First-principles data

| Compound | Space group | Method | Mean plasma energy ħω_p [eV] |
|---|---|---|---|
| Nb2S | C2/m | r²SCAN, from the Fermi surface | 2.63 |
| Sn3Sr | R-3m | r²SCAN, from the Fermi surface | 3.35 |
| AlZrNi2 | Fm-3m | r²SCAN, from the Fermi surface | 4.57 |
| ScNi4Sn | F-43m | r²SCAN, from the Fermi surface | 2.97 |
| GaPdY | Pnma | PBEsol, from the Fermi surface | 3.71 |
| Hf2Te | C2/m | r²SCAN, from the Fermi surface | 2.13 |
| NbNi5Cu2 | I4/mmm | r²SCAN, from the Fermi surface | 3.06 |
| ZrTi2 | P6/mmm | r²SCAN, from the Fermi surface | 2.65 |
| TiTe5 | Cmcm | r²SCAN, from the Fermi surface | 2.31 |
| Ta6RhAu | Pm-3 | r²SCAN, from the Fermi surface | 3.18 |
| NbZrSrBaO6 | P4mm | r²SCAN, from the Fermi surface | 2.65 |
| MoSn2 | I4/mmm | r²SCAN, from the Fermi surface | 1.24 |
| Y4CN | Imma | r²SCAN, from the Fermi surface | 2.59 |
| In3Se2S2 | C2/m | r²SCAN, from the Fermi surface | 3.42 |
| Nb2BS MAX phase | - | r²SCAN, from the Fermi surface | 5.01 |
| PdAuTe4 | P-3m1 | r²SCAN, from the Fermi surface | 6.68 |